According to SevenNet-0 (machine-learned potential), GaB₂NP₂ (P3m1, #156) has a Hill shear modulus of 42.26 GPa, an E_Hill of 113.6 GPa, a C11 of 200.1 GPa, a C12 of 95.77 GPa, a C13 of 80.57 GPa and a C33 of 183.8 GPa.
According to r2SCAN+rVV10, cubic perovskite SnPbO₃ has a median optical transition energy of 6.452 eV.